low-density a-InGaZnO₄ (ρ = 5.53 g/cm³), Ga atom (bonded to 4 O; 2.94 Å from the defect) at interstitial H (charge -1; as a hydroxyl; nearest metals Zn at 2.4 Å, Zn at 2.4 Å, Ga at 2.5 Å, In at 2.9 Å and Ga at 2.9 Å) by LAK on r²SCAN geometries (remark: such values missed their lab check; a learned potential made the glass; metals trap two of the electrons, and in HSE06 such forms are almost never as stable as charge +1; includes a lasting rearrangement of the glass) → ⁷¹Ga QCC (C_Q) -17.1 MHz